Calculated properties

r2SCAN+SOC gives Ag2PtZn3 (P4/mmm) a D(E) averaged from about 0.2 eV below to about 0.2 eV above E_F of 0.236 states/eV per atom.

r2SCAN meta-GGA gives Fr2AsCl5 (I4mm) (+1.5% biaxial strain in the (001) plane, other dimensions held) a computed electronic band gap of 3.57 eV.